Simulation summary

crystal  system  method  P–Ga separation averaged over 4 neighbours of the defect's phosphorus atom (72-site supercell, single-k-point sampling) [Å]  F–Ga separation averaged over 4 neighbours of the defect's fluorine atom (72-site supercell, single-k-point sampling) [Å]
gallium nitride (GaN)  complex of F on the N site and P on the N site, charge +2, Cs symmetry  HSE06 at r2SCAN's lattice  2.207  2.206